| Formula | System | Functional | Total magnetic moment per atom [μB per atom] |
|---|---|---|---|
| Fe | (110) film, approximately 8 Å thick, with Co on the outermost Fe sites | WC | 2.17 |